DFT results

At the rev-vdW-DF2 level, a sheet of 1T-TiTe2 (space group P-3m1) (1 layer) shows an energy of formation of -0.6 eV per atom. At the optPBE-vdW level, PtAuGa2 (space group #26) shows an energy of formation of -0.4 eV per atom. At the TM level, TiSnSe4 (space group #12) (remark: doubtful: it includes the strain energy of another functional's geometry) shows an energy of formation of -0.7 eV per atom. At the HSE06 level, Ti3Ru2 (space group #123) (remark: doubtful: it includes the strain energy of another functional's geometry) shows an energy of formation of -0.8 eV per atom. According to PET-OMat-S (machine-learned potential), Zn2Ge2SbP3 (space group #5) has an energy of formation of -0.1 eV per atom. According to r2SCAN+rVV10, MoSnSe4 (space group #59) has an energy of formation of -0.3 eV per atom. At the HSE06 level, Fe2CoNiGe8 (space group Immm) (remark: doubtful) shows an energy of formation of 0.2 eV per atom. At the r2SCAN+SOC level, IrRh2Pt (space group R-3m) (remark: doubtful: it includes the strain energy of another functional's geometry) shows an energy of formation of 0.0 eV per atom. At the r²SCAN level, Ba8Rh2AsP (space group P-1) (remark: doubtful: it includes the strain energy of another functional's geometry) shows an energy of formation of -0.6 eV per atom. According to rMS-RPBEl, ScMoO2 (space group #166) (remark: doubtful: it includes the strain energy of another functional's geometry) has an energy of formation of -1.9 eV per atom. At the MS0 level, a free-standing 2D crystal of VSnS2Se2 (space group #10) (1L nanosheet) (remark: doubtful: it includes the strain energy of another functional's geometry) shows an energy of formation of -0.5 eV per atom. According to PBEsol, Sr2ZrTiO6 (space group #87) has an energy of formation of -3.3 eV per atom.